First-principles data

Compound	System	Functional	Remark	Electronic energy of the post-reaction complex with respect to the separated reactants [kJ/mol]
OH⁻ attack in aqueous solution that breaks the Si–Si bond of SiH-Si below the dimer of a nine-atom Si(100) cluster passivated with hydrogen	with 3 extra explicit water molecules and 1 M etchant, via an associative route	ωB97M-V/SMD//B3LYP-D4	this method missed its lab check	-118.3
the aqueous cleavage of the Ga-P bond of Ga(OH)2(H2O)-PH2 (a cluster model of GaP) by H3PO4	3 further explicit waters, etchant at 1 mol/L, a path on which the metal first binds the new group	ωB97M-V/SMD//B3LYP-D4	this method missed its lab check; includes the metal's uptake of water; the metal may hold too few waters	-97.7
the aqueous cleavage of the Si-Si bond of SiH2-SiH2 in the ring SiH2(SiH2)5 (a cluster model of amorphous silicon) by OH⁻	3 further explicit waters, etchant at 1 mol/L, associative path	ωB97M-V/SMD//B3LYP-D4	this method missed its lab check	-121.9
cleavage of the Ti-O bond in Ti(OH)3-OSi(OH)3 (a model cluster for Ti silicate) by aqueous HCl	1 M pre-complexed etchant, +3 explicit H2O, new metal-ligand bond forms first	ωB97M-V/SMD//B3LYP-D4	this method missed its lab check; includes the metal's uptake of water; the metal may hold too few waters; forms with a further bridge, which can be much lower, were left out	-57.3
Sn–O bond cleavage in Sn(OH)3-OSn(OH)3 (SnO2 cluster model) by HF2⁻ and NH4⁺ in aqueous solution	1 M pre-complexed etchant, +3 explicit H2O, new metal-ligand bond forms first	ωB97M-V/SMD//B3LYP-D4	this method missed its lab check; includes the metal's uptake of water; the metal may hold too few waters; forms with a further bridge, which can be much lower, were left out	-185.6
the aqueous cleavage of the Si-N bond of Si(NH2)2F-NHSiH3 (a cluster model of silicon nitride) by water	6 further explicit waters, in pure water, associative path	ωB97M-V/SMD//B3LYP-D4	this method missed its lab check	-125.9